When F migration by the interstitial mechanism in ZrSiO4 (zircon-type, charge +1) is calculated with r2SCAN meta-GGA (remark: At the highest saddle the closed shell isn't the lowest electronic state; this method missed its lab check), the Em along [0 1 0] is 1.71 eV.
We ran r2SCAN with HSE06 band edges on an oxygen vacancy defect in magnesite (magnesium carbonate) (at the defect's most favorable μ limit) and found that its formation energy (charge +2, Fermi level at VBM) is -2.22 eV, its formation energy (charge +1, Fermi level at VBM) is -0.13 eV, its formation energy (charge 0, Fermi level at VBM) is 2.71 eV, its formation energy (charge -1, Fermi level at VBM) is 8.96 eV and its formation energy (charge -2, Fermi level at VBM) is 16.69 eV.
When tantalum at the germanium position in ordered GeSe₀.₇₅S₀.₂₅ (P1̄) (Wyckoff site 2i, x = 0.24, y = 0.62, z = 0.62) is calculated with HSE06 hybrid DFT, the trap level Et − Ev (0/−) is 1.10 eV, the trap depth Ec − Et (0/−) is 0.36 eV, the trap level Et − Ev (−/2−) is 1.39 eV and the trap depth Ec − Et (−/2−) is 0.07 eV.
We ran r2SCAN meta-GGA on the Sc₃ZrAl₈ (101̄1) surface (R3m) (terminated by a half-occupied layer of Al over Sc, 3 Al and Zr) and found that its work function Φ is 3.91 eV.
We ran r2SCAN+rVV10 with HSE06 band edges on nitrogen at the tellurium position in ordered ZnTe₀.₂₅Se₀.₇₅ (R3m) (at the defect's most favorable μ limit) and found that its formation energy (charge 0, Fermi level at VBM) is 1.55 eV and its formation energy (charge -1, Fermi level at VBM) is 1.63 eV.
We ran r2SCAN with HSE06 band edges on a barium vacancy defect in Ba₂ZnTeO₆ (R3̄m) (Wyckoff site 6c, atomic coordinates 0, 0, 0.28) (remark: The perfect crystal gains by a distortion that a defect or a carrier set off in another calculation, so it is probably unstable at 0 K, and these numbers are for the undistorted form) and found that its full width at half maximum of the emission band at 300 K for electron capture at charge -1 is 0.72 eV.
We ran r2SCAN+rVV10 with HSE06 band edges on In on Sn's site in alpha-SnS (Pnma) and found that its full width at half maximum of the emission band at 300 K for electron capture at charge 0 is 0.33 eV.
When an oxygen vacancy defect in Mg₂Ge₃O₈ (C2/m) (Wyckoff site 8j, x = 0.11, y = 0.23, z = 0.87, optimal growth conditions for forming the defect) is calculated with r2SCAN with HSE06 band edges (remark: further charges may be stable), the formation energy (charge +2, Fermi level at VBM) is -3.83 eV, the formation energy (charge +1, Fermi level at VBM) is -0.51 eV, the formation energy (charge 0, Fermi level at VBM) is 2.68 eV, the formation energy (charge -1, Fermi level at VBM) is 7.98 eV and the formation energy (charge -2, Fermi level at VBM) is 13.33 eV.
When nitrogen at the sulfur position complexed with oxygen at the sulfur position in 2H-molybdenum disulphide is calculated with HSE06 hybrid DFT (remark: N_S–O_S(0) has its parts in two layers), the trap level Et − Ev (0/−) is 0.14 eV and the trap depth Ec − Et (0/−) is 1.30 eV.
When N on Se's site in In2TeSe2 (I41md) is calculated with r2SCAN+rVV10 with HSE06 band edges, the trap level Et − Ev (0/−) is 0.86 eV and the trap depth Ec − Et (0/−) is 1.34 eV.
When the (001) surface of Au2InGa (P21/m) (ending in Ga over Au) is calculated with r2SCAN meta-GGA, the work function Φ is 4.24 eV.
We ran r2SCAN with HSE06 band edges on copper at the magnesium position in magnesium cyanamide (MgCN₂) (P6₃/mmc) and found that its 0–0 transition energy for electron capture starting from charge state 0 is 2.71 eV, its Franck–Condon relaxation energy on electron trapping by the 0 charge state is 0.79 eV, its avg. phonon energy (e⁻ capture at q = 0) is 98 meV, its Huang–Rhys factor S (lower bound, electron capture, q = 0) is 8.1, its classical barrier height Eb for radiationless electron capture at defect charge 0 is 1.16 eV and its luminescence band maximum for radiative capture of an electron by the defect with charge 0 is 1.92 eV.